otherwise clean GaP(110), reaction H* + H* → H2(g) (recombinative desorption) at two top atoms that face each other across a trough (Ga-H and P-H), 1.25 nm² cell / rev-vdW-DF2//r²SCAN+rVV10 (remark: r2SCAN+rVV10 missed its lab check on barriers; a state may be no true minimum) / back-reaction barrier from the surface-bound products: 0.72 eV
a Si dangling bond (backed by one Ge, one O and one Si) near the interface of SiO2 on Si0.5Ge0.5(001) strained to Si, 0.7 Å into the Si0.5Ge0.5 from interface 2, total charge 0, reaction: Si• + HF → Si-F + H / r²SCAN+rVV10 (remark: one path at one site in one model; the released atom ends up bonded, not free; an end point may not be fully relaxed; more than one step, with one saddle converged; the path dips below its end; not checked against measurements) / barrier height for the reverse reaction: 1.22 eV
Si(100)-(2×1) with H-Si-Si-H surface dimers, reaction Si-H* + MnCp2 → Si-Mn(C5H5)* + CpH (ligand exchange on a hydrogen-ended surface), periodic surface cell, 1.18 nm² / HSE06-D3(BJ)//r²SCAN+rVV10 (remark: not checked against measurements; a higher saddle may lie on the way; a spin crossing wasn't calculated; its electronic state is in doubt; the path was followed in a higher electronic state; the saddle covers only a later part of the step; the saddle covers only part of the step) / reverse barrier height with respect to the products in their adsorbed state: 1.40 eV
amorphous SiO₂ with a free OH density of 1.4 nm⁻², etch step (*O)2Si(OH)2 + H2O(g) → (*O)Si(OH)3 + *OH (H2O breaking the Si-O back bond, with a neighbouring group of the surface as the proton's relay; once the site has reacted with 1 H2O), Si center with Si-O distances of 1.61, 1.63, 1.63 and 1.64 Å before reaction, 1.63 Å bond cleaved, 1.45 nm² simulation cell / r²SCAN+rVV10 (remark: this method missed its lab check on barriers; a higher saddle may lie on the way; one patch of a glass that a learned potential made; one site of one small amorphous model; other bonds change too; the saddle covers only a later part of the step; the saddle covers only part of the step; the surface is metastable, as it has a lower form) / energy barrier for the reverse reaction, starting from an intermediate: 1.18 eV
adsorbate-free bixbyite In₂O₃(111), etch step *InCl2 + HCl(g) → *InCl2-Cl + H (on 1 O) (HCl splitting its H-Cl bond; once the site has reacted with 2 HCl), supercell cross-section 1.78 nm² / HSE06-D3(BJ)//r²SCAN+rVV10 (remark: not checked against measurements; other bonds change too; the product isn't quite the equation's; the reference surface relaxed to a lower form) / energy barrier for the reverse reaction: 0.87 eV
threefold-coordinated Ge atom bonded to two Ge and one O, close to the Al₂O₃/Ge(001) interface, 0.3 Å into the Ge from interface 2, the lower (001) face of Ge against Al2O3, total charge 0, reaction: Ge-H → bare Ge + H on a nearby anion / HISS (remark: one path at one site in one model; the products have a lower arrangement; not checked against measurements) / barrier height for the reverse reaction: 0.42 eV / reaction energy, ΔE: 0.14 eV
NH₂/NH-terminated β-Si₃N₄(0001) (6.0 and 6.0 nm⁻², respectively), reaction N-H* + SiMe2Cl2 → N-SiMe2Cl* + HCl (first ligand exchange), slab area 1.50 nm² per cell / HSE06-D3(BJ)//r²SCAN+rVV10 (remark: r2SCAN+rVV10 missed its lab check on barriers; other bonds change too) / back-reaction barrier from the surface-bound products: 1.35 eV / overall energy barrier including desorption (largest rise from any state to a subsequent one): 1.12 eV
interface-adjacent O vacancy for o-HfO₂(100) on a-SiO₂, 5.8 Å into the orthorhombic HfO2 from interface 1, total charge 0, reaction: among the atoms of the O vacancy + H2, a step that breaks Hf-H and forms Hf-H and Hf-H / HISS (remark: one path at one site in one model; a more direct path may be much lower; a doubtful saddle; no saddle lies above both ends; not checked against measurements) / barrier height for the reverse reaction: 0.92 eV
GaN(0001) with Cl at three quarters of a monolayer relative to the top Ga layer, etch step *GaCl + HCl(g) → *GaCl-Cl + H (on 1 N), where Cl is shared with Ga and Ga (HCl splitting its H-Cl bond), Ga site, starting bonds (Å): N 1.94, N 1.95, N 1.97, Cl 2.17, cell 1.05 nm² / HSE06-D3(BJ)//r²SCAN+rVV10 (remark: not checked against measurements; a higher saddle may lie on the way; a lower path may exist; the polar slab has an unscreened field; the saddle covers only a later part of the step; the saddle covers only part of the step) / energy barrier for the back reaction: 1.06 eV
hydroxylated β-Ga2O3(010), with 5.8 terminal OH and 5.8 bridging OH per nm², reaction O-H* + Ga(NMe2)3 → O-Ga(NMe2)2* + HNMe2 (first ligand exchange), 1.37 nm² cell / ωB97M-V//r²SCAN+rVV10 (remark: r2SCAN+rVV10 missed its lab check on barriers; a higher saddle may lie on the way; other bonds change too; the saddle covers only a later part of the step; the saddle covers only part of the step) / reverse barrier height with respect to the products in their adsorbed state: 0.19 eV
Si dangling bond (backed by one Ge, one O and one Si) near the interface of HfO₂/SiO₂ on Si₀.₇₅Ge₀.₂₅(001) strained to Si, 0.6 Å into the Si0.75Ge0.25 from interface 1, the upper (001) face of Si0.75Ge0.25 against SiO2, total charge 0, reaction: Si-H + H2S → Si-SH + H2 / HISS (remark: one path at one site in one model; an end point may not be fully relaxed; the products have a lower arrangement; not checked against measurements) / barrier height for the reverse reaction: 2.50 eV
Si0.5Ge0.5(100)-(2×1), with one H on each dimer atom, etch step (*Si)Ge(OH)3 + H2O(g) + H2O(g) → *SiH + Ge(OH)4(g) + H2O(g) (H2O breaking the last Ge-Si back bond, with a second H2O as the proton's relay; once the site has reacted with 2 H2O), at the Ge that starts bonded to O at 1.78, O at 1.79, O at 1.80 and Si at 2.39 Å, whose 2.39 Å bond breaks, 1.22 nm² cell / RPBE//r²SCAN+rVV10 (remark: r2SCAN+rVV10 missed its lab check on barriers; a lower path may exist; may include the relief of strain in an etched pit; one random arrangement of the alloy) / energy barrier for the back reaction from the adsorbed product complex: 1.94 eV